Computed values

Calculations on the monoclinic Ni2Pt(001) surface (C2/m) (top layer a half layer of Ni, then Pt) with r2SCAN yield an azimuthally averaged tensile surface stress of 1.9 N/m.